Relaxed structures from a DFT study of an adlayer of atomic Si on Rh(100)

They can include metastable forms and reference structures, such as a clean host or a free molecule. Learned potentials proposed many of the starting structures, and made any amorphous part.

A slab (Rh80Si9), relaxed in rev-vdW-DF2 with the first 48 atoms held:
89
Lattice="10.7803 0 0 0 10.7803 0 0 0 25" pbc="T T F"
Rh 0 0 6
Rh 2.695 0 6
Rh 5.39 0 6
Rh 8.085 0 6
Rh 0 2.695 6
Rh 2.695 2.695 6
Rh 5.39 2.695 6
Rh 8.085 2.695 6
Rh 0 5.39 6
Rh 2.695 5.39 6
Rh 5.39 5.39 6
Rh 8.085 5.39 6
Rh 0 8.085 6
Rh 2.695 8.085 6
Rh 5.39 8.085 6
Rh 8.085 8.085 6
Rh 1.347 1.347 7.906
Rh 4.043 1.347 7.906
Rh 6.738 1.347 7.906
Rh 9.433 1.347 7.906
Rh 1.347 4.043 7.906
Rh 4.043 4.043 7.906
Rh 6.738 4.043 7.906
Rh 9.433 4.043 7.906
Rh 1.347 6.738 7.906
Rh 4.043 6.738 7.906
Rh 6.738 6.738 7.906
Rh 9.433 6.738 7.906
Rh 1.347 9.433 7.906
Rh 4.043 9.433 7.906
Rh 6.738 9.433 7.906
Rh 9.433 9.433 7.906
Rh 0 0 9.811
Rh 2.695 0 9.811
Rh 5.39 0 9.811
Rh 8.085 0 9.811
Rh 0 2.695 9.811
Rh 2.695 2.695 9.811
Rh 5.39 2.695 9.811
Rh 8.085 2.695 9.811
Rh 0 5.39 9.811
Rh 2.695 5.39 9.811
Rh 5.39 5.39 9.811
Rh 8.085 5.39 9.811
Rh 0 8.085 9.811
Rh 2.695 8.085 9.811
Rh 5.39 8.085 9.811
Rh 8.085 8.085 9.811
Rh 1.347 1.347 11.683
Rh 4.038 1.347 11.746
Rh 6.738 1.347 11.66
Rh 9.437 1.347 11.746
Rh 1.348 4.037 11.737
Rh 6.738 4.021 11.7
Rh 4.046 4.053 11.698
Rh 9.429 4.053 11.697
Rh 1.348 6.738 11.691
Rh 4.039 6.738 11.75
Rh 6.738 6.738 11.672
Rh 9.436 6.738 11.75
Rh 1.348 9.438 11.737
Rh 4.046 9.422 11.698
Rh 9.429 9.422 11.697
Rh 6.738 9.454 11.7
Rh 5.404 0.005 13.632
Rh 8.072 0.005 13.632
Rh 5.404 2.69 13.632
Rh 8.072 2.69 13.632
Rh 5.434 5.379 13.638
Rh 8.041 5.379 13.639
Rh 5.434 8.096 13.638
Rh 8.041 8.096 13.638
Rh 0.002 2.697 13.656
Rh 2.693 2.697 13.656
Rh 0.01 5.378 13.722
Rh 2.685 5.378 13.723
Rh 0.01 8.097 13.722
Rh 2.685 8.097 13.723
Rh 0.002 10.779 13.656
Rh 2.693 10.779 13.656
Si 1.347 1.347 15.027
Si 6.738 1.347 15.027
Si 4.087 3.966 15.047
Si 9.388 3.966 15.047
Si 4.087 9.51 15.047
Si 9.388 9.509 15.047
Si 1.346 6.738 15.136
Si 4.199 6.738 15.104
Si 9.277 6.738 15.105

A slab (Rh80Si9), relaxed in rev-vdW-DF2 with the first 48 atoms held:
89
Lattice="10.7803 0 0 0 10.7803 0 0 0 25" pbc="T T F"
Rh 0 0 6
Rh 2.695 0 6
Rh 5.39 0 6
Rh 8.085 0 6
Rh 0 2.695 6
Rh 2.695 2.695 6
Rh 5.39 2.695 6
Rh 8.085 2.695 6
Rh 0 5.39 6
Rh 2.695 5.39 6
Rh 5.39 5.39 6
Rh 8.085 5.39 6
Rh 0 8.085 6
Rh 2.695 8.085 6
Rh 5.39 8.085 6
Rh 8.085 8.085 6
Rh 1.347 1.347 7.906
Rh 4.043 1.347 7.906
Rh 6.738 1.347 7.906
Rh 9.433 1.347 7.906
Rh 1.347 4.043 7.906
Rh 4.043 4.043 7.906
Rh 6.738 4.043 7.906
Rh 9.433 4.043 7.906
Rh 1.347 6.738 7.906
Rh 4.043 6.738 7.906
Rh 6.738 6.738 7.906
Rh 9.433 6.738 7.906
Rh 1.347 9.433 7.906
Rh 4.043 9.433 7.906
Rh 6.738 9.433 7.906
Rh 9.433 9.433 7.906
Rh 0 0 9.811
Rh 2.695 0 9.811
Rh 5.39 0 9.811
Rh 8.085 0 9.811
Rh 0 2.695 9.811
Rh 2.695 2.695 9.811
Rh 5.39 2.695 9.811
Rh 8.085 2.695 9.811
Rh 0 5.39 9.811
Rh 2.695 5.39 9.811
Rh 5.39 5.39 9.811
Rh 8.085 5.39 9.811
Rh 0 8.085 9.811
Rh 2.695 8.085 9.811
Rh 5.39 8.085 9.811
Rh 8.085 8.085 9.811
Rh 1.344 1.332 11.716
Rh 6.741 1.332 11.716
Rh 4.043 1.358 11.715
Rh 9.433 1.354 11.723
Rh 4.043 4.045 11.666
Rh 9.433 4.038 11.684
Rh 1.351 4.051 11.737
Rh 6.734 4.051 11.737
Rh 4.043 6.716 11.701
Rh 9.433 6.723 11.716
Rh 1.345 6.756 11.708
Rh 6.741 6.756 11.708
Rh 1.353 9.431 11.735
Rh 4.043 9.434 11.669
Rh 6.732 9.431 11.734
Rh 9.433 9.438 11.692
Rh 2.705 2.705 13.638
Rh 5.38 2.705 13.638
Rh 2.704 5.391 13.644
Rh 5.382 5.391 13.644
Rh 2.755 8.074 13.631
Rh 5.331 8.075 13.631
Rh 8.107 0.001 13.724
Rh 10.759 0.001 13.725
Rh 0.01 2.705 13.7
Rh 8.075 2.705 13.7
Rh 8.088 5.386 13.652
Rh 10.778 5.386 13.652
Rh 8.136 8.085 13.657
Rh 10.729 8.085 13.657
Rh 2.74 10.777 13.663
Rh 5.346 10.777 13.663
Si 4.043 4.055 15.03
Si 1.356 6.712 15.014
Si 6.729 6.713 15.014
Si 1.388 9.381 15.012
Si 6.697 9.381 15.012
Si 1.467 1.4 15.094
Si 6.618 1.4 15.094
Si 9.433 4.119 15.085
Si 9.432 1.333 15.223

A slab (Rh80Si16), relaxed in rev-vdW-DF2 with the first 48 atoms held:
96
Lattice="10.7803 0 0 0 10.7803 0 0 0 25" pbc="T T F"
Rh 0 0 6
Rh 2.695 0 6
Rh 5.39 0 6
Rh 8.085 0 6
Rh 0 2.695 6
Rh 2.695 2.695 6
Rh 5.39 2.695 6
Rh 8.085 2.695 6
Rh 0 5.39 6
Rh 2.695 5.39 6
Rh 5.39 5.39 6
Rh 8.085 5.39 6
Rh 0 8.085 6
Rh 2.695 8.085 6
Rh 5.39 8.085 6
Rh 8.085 8.085 6
Rh 1.347 1.347 7.906
Rh 4.043 1.347 7.906
Rh 6.738 1.347 7.906
Rh 9.433 1.347 7.906
Rh 1.347 4.043 7.906
Rh 4.043 4.043 7.906
Rh 6.738 4.043 7.906
Rh 9.433 4.043 7.906
Rh 1.347 6.738 7.906
Rh 4.043 6.738 7.906
Rh 6.738 6.738 7.906
Rh 9.433 6.738 7.906
Rh 1.347 9.433 7.906
Rh 4.043 9.433 7.906
Rh 6.738 9.433 7.906
Rh 9.433 9.433 7.906
Rh 0 0 9.811
Rh 2.695 0 9.811
Rh 5.39 0 9.811
Rh 8.085 0 9.811
Rh 0 2.695 9.811
Rh 2.695 2.695 9.811
Rh 5.39 2.695 9.811
Rh 8.085 2.695 9.811
Rh 0 5.39 9.811
Rh 2.695 5.39 9.811
Rh 5.39 5.39 9.811
Rh 8.085 5.39 9.811
Rh 0 8.085 9.811
Rh 2.695 8.085 9.811
Rh 5.39 8.085 9.811
Rh 8.085 8.085 9.811
Rh 1.324 1.324 11.702
Rh 4.066 1.324 11.702
Rh 6.714 1.324 11.702
Rh 9.456 1.324 11.702
Rh 1.324 4.066 11.702
Rh 4.066 4.066 11.702
Rh 6.714 4.066 11.702
Rh 9.457 4.066 11.702
Rh 1.324 6.714 11.702
Rh 4.066 6.714 11.702
Rh 6.714 6.714 11.702
Rh 9.456 6.714 11.702
Rh 1.324 9.456 11.702
Rh 4.066 9.457 11.702
Rh 6.714 9.457 11.702
Rh 9.457 9.457 11.702
Rh 2.695 2.695 13.484
Rh 8.085 2.695 13.484
Rh 2.696 8.085 13.484
Rh 8.085 8.085 13.484
Rh 2.696 0 13.686
Rh 8.085 0 13.684
Rh 0 2.695 13.687
Rh 5.39 2.695 13.684
Rh 2.695 5.39 13.686
Rh 8.085 5.39 13.685
Rh 0.001 8.086 13.685
Rh 5.391 8.086 13.683
Rh 0 0 14.247
Rh 5.391 0 14.248
Rh 0 5.391 14.245
Rh 5.39 5.39 14.244
Si 1.488 1.489 15.349
Si 3.901 1.489 15.35
Si 6.879 1.489 15.349
Si 9.292 1.489 15.348
Si 1.488 3.903 15.348
Si 3.902 3.902 15.349
Si 6.878 3.902 15.348
Si 9.292 3.903 15.348
Si 1.489 6.878 15.349
Si 3.903 6.878 15.348
Si 6.878 6.878 15.347
Si 9.293 6.878 15.349
Si 1.49 9.292 15.348
Si 3.903 9.291 15.35
Si 6.878 9.291 15.35
Si 9.292 9.292 15.348

A slab (Rh80Si16), relaxed in rev-vdW-DF2 with the first 48 atoms held:
96
Lattice="10.7803 0 0 0 10.7803 0 0 0 25" pbc="T T F"
Rh 0 0 6
Rh 2.695 0 6
Rh 5.39 0 6
Rh 8.085 0 6
Rh 0 2.695 6
Rh 2.695 2.695 6
Rh 5.39 2.695 6
Rh 8.085 2.695 6
Rh 0 5.39 6
Rh 2.695 5.39 6
Rh 5.39 5.39 6
Rh 8.085 5.39 6
Rh 0 8.085 6
Rh 2.695 8.085 6
Rh 5.39 8.085 6
Rh 8.085 8.085 6
Rh 1.347 1.347 7.906
Rh 4.043 1.347 7.906
Rh 6.738 1.347 7.906
Rh 9.433 1.347 7.906
Rh 1.347 4.043 7.906
Rh 4.043 4.043 7.906
Rh 6.738 4.043 7.906
Rh 9.433 4.043 7.906
Rh 1.347 6.738 7.906
Rh 4.043 6.738 7.906
Rh 6.738 6.738 7.906
Rh 9.433 6.738 7.906
Rh 1.347 9.433 7.906
Rh 4.043 9.433 7.906
Rh 6.738 9.433 7.906
Rh 9.433 9.433 7.906
Rh 0 0 9.811
Rh 2.695 0 9.811
Rh 5.39 0 9.811
Rh 8.085 0 9.811
Rh 0 2.695 9.811
Rh 2.695 2.695 9.811
Rh 5.39 2.695 9.811
Rh 8.085 2.695 9.811
Rh 0 5.39 9.811
Rh 2.695 5.39 9.811
Rh 5.39 5.39 9.811
Rh 8.085 5.39 9.811
Rh 0 8.085 9.811
Rh 2.695 8.085 9.811
Rh 5.39 8.085 9.811
Rh 8.085 8.085 9.811
Rh 1.343 1.345 11.701
Rh 4.056 1.343 11.698
Rh 6.732 1.332 11.701
Rh 9.423 1.349 11.687
Rh 4.037 4.029 11.695
Rh 9.446 4.047 11.71
Rh 1.345 4.057 11.709
Rh 6.731 4.053 11.711
Rh 1.334 6.733 11.698
Rh 4.047 6.735 11.7
Rh 6.748 6.74 11.686
Rh 9.439 6.722 11.701
Rh 1.353 9.42 11.695
Rh 4.045 9.447 11.709
Rh 6.725 9.437 11.709
Rh 9.44 9.443 11.713
Rh 0.016 0.01 13.629
Rh 2.695 2.687 13.645
Rh 8.087 2.683 13.617
Rh 5.375 5.4 13.628
Rh 2.696 8.077 13.645
Rh 8.082 8.073 13.617
Rh 2.675 0.003 13.714
Rh 0.005 2.665 13.732
Rh 2.716 5.394 13.713
Rh 5.385 8.055 13.729
Rh 5.411 0.004 13.797
Rh 5.411 2.726 13.764
Rh 8.039 5.365 13.807
Rh 10.76 5.395 13.798
Rh 10.759 8.116 13.769
Rh 8.131 10.755 13.806
Si 3.915 1.406 15.17
Si 6.835 1.441 15.241
Si 1.417 3.926 15.168
Si 9.36 3.933 15.233
Si 4.058 4.168 15.248
Si 1.478 6.795 15.171
Si 9.334 6.829 15.24
Si 3.974 9.314 15.167
Si 6.811 9.321 15.233
Si 1.333 9.558 15.249
Si 9.574 1.318 15.289
Si 6.593 6.708 15.287
Si 6.646 4.086 15.466
Si 9.523 9.481 15.466
Si 0.036 5.386 16.572
Si 5.354 10.776 16.571

A slab (Rh80Si16), relaxed in rev-vdW-DF2 with the first 48 atoms held:
96
Lattice="10.7803 0 0 0 10.7803 0 0 0 25" pbc="T T F"
Rh 0 0 6
Rh 2.695 0 6
Rh 5.39 0 6
Rh 8.085 0 6
Rh 0 2.695 6
Rh 2.695 2.695 6
Rh 5.39 2.695 6
Rh 8.085 2.695 6
Rh 0 5.39 6
Rh 2.695 5.39 6
Rh 5.39 5.39 6
Rh 8.085 5.39 6
Rh 0 8.085 6
Rh 2.695 8.085 6
Rh 5.39 8.085 6
Rh 8.085 8.085 6
Rh 1.347 1.347 7.906
Rh 4.043 1.347 7.906
Rh 6.738 1.347 7.906
Rh 9.433 1.347 7.906
Rh 1.347 4.043 7.906
Rh 4.043 4.043 7.906
Rh 6.738 4.043 7.906
Rh 9.433 4.043 7.906
Rh 1.347 6.738 7.906
Rh 4.043 6.738 7.906
Rh 6.738 6.738 7.906
Rh 9.433 6.738 7.906
Rh 1.347 9.433 7.906
Rh 4.043 9.433 7.906
Rh 6.738 9.433 7.906
Rh 9.433 9.433 7.906
Rh 0 0 9.811
Rh 2.695 0 9.811
Rh 5.39 0 9.811
Rh 8.085 0 9.811
Rh 0 2.695 9.811
Rh 2.695 2.695 9.811
Rh 5.39 2.695 9.811
Rh 8.085 2.695 9.811
Rh 0 5.39 9.811
Rh 2.695 5.39 9.811
Rh 5.39 5.39 9.811
Rh 8.085 5.39 9.811
Rh 0 8.085 9.811
Rh 2.695 8.085 9.811
Rh 5.39 8.085 9.811
Rh 8.085 8.085 9.811
Rh 1.324 1.324 11.702
Rh 4.066 1.324 11.702
Rh 6.714 1.324 11.702
Rh 9.456 1.324 11.702
Rh 1.324 4.066 11.702
Rh 4.066 4.066 11.702
Rh 6.714 4.066 11.702
Rh 9.456 4.066 11.702
Rh 1.324 6.714 11.702
Rh 4.066 6.714 11.702
Rh 6.714 6.714 11.702
Rh 9.456 6.714 11.702
Rh 1.324 9.456 11.702
Rh 4.066 9.456 11.702
Rh 6.714 9.456 11.702
Rh 9.456 9.456 11.702
Rh 2.695 2.695 13.485
Rh 8.085 2.695 13.484
Rh 2.695 8.085 13.485
Rh 8.085 8.085 13.484
Rh 2.695 0 13.685
Rh 8.086 0 13.685
Rh 0 2.695 13.685
Rh 5.39 2.695 13.686
Rh 2.696 5.39 13.686
Rh 8.085 5.39 13.686
Rh 0 8.085 13.685
Rh 5.39 8.085 13.686
Rh 0.001 0 14.245
Rh 5.391 0 14.244
Rh 0 5.39 14.244
Rh 5.391 5.39 14.248
Si 1.489 1.488 15.348
Si 3.903 1.488 15.348
Si 6.879 1.488 15.349
Si 9.293 1.488 15.347
Si 1.488 3.901 15.348
Si 3.901 3.902 15.349
Si 6.879 3.901 15.349
Si 9.292 3.902 15.348
Si 1.488 6.878 15.348
Si 3.902 6.878 15.349
Si 6.878 6.879 15.349
Si 9.292 6.877 15.348
Si 1.489 9.292 15.348
Si 3.902 9.293 15.348
Si 6.879 9.292 15.349
Si 9.293 9.292 15.348

A slab (Rh80Si16), relaxed in rev-vdW-DF2 with the first 48 atoms held:
96
Lattice="10.7803 0 0 0 10.7803 0 0 0 25" pbc="T T F"
Rh 0 0 6
Rh 2.695 0 6
Rh 5.39 0 6
Rh 8.085 0 6
Rh 0 2.695 6
Rh 2.695 2.695 6
Rh 5.39 2.695 6
Rh 8.085 2.695 6
Rh 0 5.39 6
Rh 2.695 5.39 6
Rh 5.39 5.39 6
Rh 8.085 5.39 6
Rh 0 8.085 6
Rh 2.695 8.085 6
Rh 5.39 8.085 6
Rh 8.085 8.085 6
Rh 1.347 1.347 7.906
Rh 4.043 1.347 7.906
Rh 6.738 1.347 7.906
Rh 9.433 1.347 7.906
Rh 1.347 4.043 7.906
Rh 4.043 4.043 7.906
Rh 6.738 4.043 7.906
Rh 9.433 4.043 7.906
Rh 1.347 6.738 7.906
Rh 4.043 6.738 7.906
Rh 6.738 6.738 7.906
Rh 9.433 6.738 7.906
Rh 1.347 9.433 7.906
Rh 4.043 9.433 7.906
Rh 6.738 9.433 7.906
Rh 9.433 9.433 7.906
Rh 0 0 9.811
Rh 2.695 0 9.811
Rh 5.39 0 9.811
Rh 8.085 0 9.811
Rh 0 2.695 9.811
Rh 2.695 2.695 9.811
Rh 5.39 2.695 9.811
Rh 8.085 2.695 9.811
Rh 0 5.39 9.811
Rh 2.695 5.39 9.811
Rh 5.39 5.39 9.811
Rh 8.085 5.39 9.811
Rh 0 8.085 9.811
Rh 2.695 8.085 9.811
Rh 5.39 8.085 9.811
Rh 8.085 8.085 9.811
Rh 1.371 1.324 11.702
Rh 4.019 1.324 11.702
Rh 6.761 1.324 11.702
Rh 9.409 1.324 11.702
Rh 1.37 4.066 11.702
Rh 4.019 4.066 11.702
Rh 6.761 4.065 11.702
Rh 9.409 4.065 11.702
Rh 1.371 6.714 11.702
Rh 4.019 6.714 11.702
Rh 6.761 6.714 11.702
Rh 9.409 6.714 11.702
Rh 1.37 9.456 11.702
Rh 4.019 9.456 11.702
Rh 6.76 9.455 11.702
Rh 9.409 9.455 11.702
Rh 0 2.695 13.485
Rh 5.389 2.695 13.485
Rh 0 8.085 13.485
Rh 5.389 8.085 13.485
Rh -0.001 0 13.686
Rh 5.39 -0.001 13.686
Rh 2.695 2.694 13.686
Rh 8.085 2.695 13.687
Rh -0.001 5.39 13.685
Rh 5.389 5.39 13.686
Rh 2.695 8.084 13.687
Rh 8.085 8.086 13.686
Rh 2.695 0 14.246
Rh 8.086 0.002 14.247
Rh 2.695 5.39 14.249
Rh 8.085 5.391 14.243
Si 1.205 1.485 15.349
Si 4.183 1.487 15.35
Si 6.596 1.489 15.35
Si 1.208 3.901 15.349
Si 4.182 3.9 15.349
Si 6.597 3.904 15.349
Si 9.574 3.904 15.348
Si 1.204 6.876 15.349
Si 6.596 6.878 15.348
Si 1.21 9.291 15.349
Si 4.183 9.292 15.348
Si 6.598 9.293 15.349
Si 9.575 9.293 15.349
Si 9.573 1.49 15.351
Si 4.183 6.878 15.351
Si 9.572 6.88 15.35

A slab (Rh80Si19), relaxed in rev-vdW-DF2 with the first 48 atoms held:
99
Lattice="10.7803 0 0 0 10.7803 0 0 0 25" pbc="T T F"
Rh 0 0 6
Rh 2.695 0 6
Rh 5.39 0 6
Rh 8.085 0 6
Rh 0 2.695 6
Rh 2.695 2.695 6
Rh 5.39 2.695 6
Rh 8.085 2.695 6
Rh 0 5.39 6
Rh 2.695 5.39 6
Rh 5.39 5.39 6
Rh 8.085 5.39 6
Rh 0 8.085 6
Rh 2.695 8.085 6
Rh 5.39 8.085 6
Rh 8.085 8.085 6
Rh 1.347 1.347 7.906
Rh 4.043 1.347 7.906
Rh 6.738 1.347 7.906
Rh 9.433 1.347 7.906
Rh 1.347 4.043 7.906
Rh 4.043 4.043 7.906
Rh 6.738 4.043 7.906
Rh 9.433 4.043 7.906
Rh 1.347 6.738 7.906
Rh 4.043 6.738 7.906
Rh 6.738 6.738 7.906
Rh 9.433 6.738 7.906
Rh 1.347 9.433 7.906
Rh 4.043 9.433 7.906
Rh 6.738 9.433 7.906
Rh 9.433 9.433 7.906
Rh 0 0 9.811
Rh 2.695 0 9.811
Rh 5.39 0 9.811
Rh 8.085 0 9.811
Rh 0 2.695 9.811
Rh 2.695 2.695 9.811
Rh 5.39 2.695 9.811
Rh 8.085 2.695 9.811
Rh 0 5.39 9.811
Rh 2.695 5.39 9.811
Rh 5.39 5.39 9.811
Rh 8.085 5.39 9.811
Rh 0 8.085 9.811
Rh 2.695 8.085 9.811
Rh 5.39 8.085 9.811
Rh 8.085 8.085 9.811
Rh 1.332 1.333 11.697
Rh 4.06 1.33 11.7
Rh 6.72 1.33 11.7
Rh 9.448 1.333 11.697
Rh 1.326 4.064 11.705
Rh 4.058 4.058 11.697
Rh 6.723 4.058 11.697
Rh 9.455 4.064 11.705
Rh 1.326 6.716 11.705
Rh 4.058 6.722 11.697
Rh 6.723 6.722 11.697
Rh 9.455 6.716 11.704
Rh 1.332 9.448 11.697
Rh 9.448 9.448 11.697
Rh 4.06 9.45 11.7
Rh 6.72 9.45 11.7
Rh 2.686 2.704 13.522
Rh 8.094 2.704 13.522
Rh 2.686 8.076 13.521
Rh 8.094 8.076 13.521
Rh 0 2.717 13.739
Rh 2.672 5.39 13.739
Rh 8.108 5.39 13.739
Rh 0 8.061 13.739
Rh 2.686 0 13.79
Rh 8.095 0 13.79
Rh 5.39 2.705 13.791
Rh 5.39 8.076 13.79
Rh 0 0 13.874
Rh 5.39 0 13.86
Rh 5.39 5.391 13.874
Rh 0 5.389 14.146
Si 3.962 1.429 15.275
Si 6.819 1.429 15.275
Si 1.417 1.46 15.285
Si 9.364 1.46 15.285
Si 3.93 3.974 15.285
Si 6.85 3.974 15.284
Si 3.93 6.807 15.284
Si 6.85 6.808 15.284
Si 1.417 9.32 15.284
Si 9.363 9.32 15.284
Si 3.961 9.351 15.276
Si 6.819 9.351 15.276
Si 1.454 3.935 15.407
Si 9.326 3.935 15.406
Si 1.453 6.844 15.405
Si 9.327 6.844 15.405
Si 5.39 0.001 16.683
Si 5.39 5.391 16.681
Si 0 10.779 16.681

A slab (Rh80Si19), relaxed in rev-vdW-DF2 with the first 48 atoms held:
99
Lattice="10.7803 0 0 0 10.7803 0 0 0 25" pbc="T T F"
Rh 0 0 6
Rh 2.695 0 6
Rh 5.39 0 6
Rh 8.085 0 6
Rh 0 2.695 6
Rh 2.695 2.695 6
Rh 5.39 2.695 6
Rh 8.085 2.695 6
Rh 0 5.39 6
Rh 2.695 5.39 6
Rh 5.39 5.39 6
Rh 8.085 5.39 6
Rh 0 8.085 6
Rh 2.695 8.085 6
Rh 5.39 8.085 6
Rh 8.085 8.085 6
Rh 1.347 1.347 7.906
Rh 4.043 1.347 7.906
Rh 6.738 1.347 7.906
Rh 9.433 1.347 7.906
Rh 1.347 4.043 7.906
Rh 4.043 4.043 7.906
Rh 6.738 4.043 7.906
Rh 9.433 4.043 7.906
Rh 1.347 6.738 7.906
Rh 4.043 6.738 7.906
Rh 6.738 6.738 7.906
Rh 9.433 6.738 7.906
Rh 1.347 9.433 7.906
Rh 4.043 9.433 7.906
Rh 6.738 9.433 7.906
Rh 9.433 9.433 7.906
Rh 0 0 9.811
Rh 2.695 0 9.811
Rh 5.39 0 9.811
Rh 8.085 0 9.811
Rh 0 2.695 9.811
Rh 2.695 2.695 9.811
Rh 5.39 2.695 9.811
Rh 8.085 2.695 9.811
Rh 0 5.39 9.811
Rh 2.695 5.39 9.811
Rh 5.39 5.39 9.811
Rh 8.085 5.39 9.811
Rh 0 8.085 9.811
Rh 2.695 8.085 9.811
Rh 5.39 8.085 9.811
Rh 8.085 8.085 9.811
Rh 1.343 1.349 11.721
Rh 4.062 1.339 11.712
Rh 6.72 1.339 11.707
Rh 9.442 1.338 11.712
Rh 4.024 4.009 11.669
Rh 6.74 4.04 11.676
Rh 1.332 4.051 11.712
Rh 9.441 4.06 11.707
Rh 1.337 6.726 11.701
Rh 9.441 6.718 11.712
Rh 4.028 6.753 11.663
Rh 6.771 6.756 11.669
Rh 1.339 9.441 11.713
Rh 4.054 9.443 11.701
Rh 6.729 9.448 11.712
Rh 9.432 9.437 11.721
Rh 5.369 5.411 13.381
Rh 8.075 2.705 13.543
Rh 2.713 8.067 13.627
Rh 2.725 2.715 13.66
Rh 8.065 8.055 13.661
Rh 0.001 -0.001 13.84
Rh 2.702 0.004 13.76
Rh 5.398 0.028 13.83
Rh 8.087 0.013 13.809
Rh 10.767 2.693 13.809
Rh 2.745 5.394 13.758
Rh 10.753 5.382 13.83
Rh 5.386 8.036 13.758
Rh 10.776 8.078 13.76
Rh 5.402 2.798 13.931
Rh 7.983 5.378 13.931
Si 1.466 4.011 15.229
Si 1.488 6.773 15.187
Si 4.007 9.292 15.187
Si 6.769 9.314 15.229
Si 1.425 9.355 15.238
Si 1.435 1.415 15.27
Si 3.984 1.416 15.263
Si 6.819 1.4 15.328
Si 9.355 1.425 15.305
Si 9.38 3.961 15.328
Si 4.277 4.483 15.267
Si 6.298 6.504 15.266
Si 9.365 6.796 15.263
Si 9.366 9.346 15.27
Si 6.869 3.912 15.483
Si 0.08 5.425 16.65
Si 5.355 10.701 16.65
Si 0.023 10.757 16.672
Si 5.648 5.134 17.18

A slab (Rh80Si19), relaxed in rev-vdW-DF2 with the first 48 atoms held:
99
Lattice="10.7803 0 0 0 10.7803 0 0 0 25" pbc="T T F"
Rh 0 0 6
Rh 2.695 0 6
Rh 5.39 0 6
Rh 8.085 0 6
Rh 0 2.695 6
Rh 2.695 2.695 6
Rh 5.39 2.695 6
Rh 8.085 2.695 6
Rh 0 5.39 6
Rh 2.695 5.39 6
Rh 5.39 5.39 6
Rh 8.085 5.39 6
Rh 0 8.085 6
Rh 2.695 8.085 6
Rh 5.39 8.085 6
Rh 8.085 8.085 6
Rh 1.347 1.347 7.906
Rh 4.043 1.347 7.906
Rh 6.738 1.347 7.906
Rh 9.433 1.347 7.906
Rh 1.347 4.043 7.906
Rh 4.043 4.043 7.906
Rh 6.738 4.043 7.906
Rh 9.433 4.043 7.906
Rh 1.347 6.738 7.906
Rh 4.043 6.738 7.906
Rh 6.738 6.738 7.906
Rh 9.433 6.738 7.906
Rh 1.347 9.433 7.906
Rh 4.043 9.433 7.906
Rh 6.738 9.433 7.906
Rh 9.433 9.433 7.906
Rh 0 0 9.811
Rh 2.695 0 9.811
Rh 5.39 0 9.811
Rh 8.085 0 9.811
Rh 0 2.695 9.811
Rh 2.695 2.695 9.811
Rh 5.39 2.695 9.811
Rh 8.085 2.695 9.811
Rh 0 5.39 9.811
Rh 2.695 5.39 9.811
Rh 5.39 5.39 9.811
Rh 8.085 5.39 9.811
Rh 0 8.085 9.811
Rh 2.695 8.085 9.811
Rh 5.39 8.085 9.811
Rh 8.085 8.085 9.811
Rh 4.05 1.349 11.7
Rh 6.73 1.341 11.717
Rh 1.337 1.36 11.698
Rh 9.435 1.35 11.719
Rh 1.337 4.032 11.688
Rh 4.046 4.028 11.677
Rh 6.735 4.032 11.694
Rh 9.445 4.032 11.698
Rh 1.333 6.741 11.677
Rh 9.434 6.745 11.7
Rh 4.057 6.752 11.675
Rh 6.741 6.757 11.695
Rh 1.337 9.43 11.694
Rh 4.062 9.436 11.695
Rh 6.736 9.431 11.717
Rh 9.427 9.425 11.717
Rh 2.719 5.414 13.579
Rh 5.375 5.384 13.616
Rh 2.689 8.07 13.615
Rh 2.69 2.735 13.731
Rh 8.083 2.713 13.722
Rh 0.04 5.385 13.731
Rh 8.061 5.386 13.66
Rh 0.018 10.778 13.722
Rh 2.691 10.756 13.66
Rh 5.364 0.008 13.796
Rh 0.011 2.706 13.847
Rh 5.389 2.749 13.807
Rh 0.054 8.084 13.807
Rh 8.093 8.059 13.795
Rh 8.065 10.76 13.782
Rh 5.355 8.05 13.855
Si 1.412 1.257 15.248
Si 3.969 1.405 15.191
Si 9.342 4.107 15.248
Si 9.49 6.664 15.191
Si 9.377 1.292 15.252
Si 6.77 1.429 15.277
Si 1.47 4.164 15.277
Si 6.668 6.601 15.274
Si 3.906 9.363 15.274
Si 6.715 9.41 15.254
Si 9.514 9.464 15.277
Si 6.725 4.091 15.417
Si 4.04 4.157 15.365
Si 1.462 6.735 15.365
Si 3.976 6.672 15.374
Si 1.396 9.419 15.417
Si 5.285 0.081 16.701
Si 0.003 2.698 16.664
Si 8.166 7.98 16.701
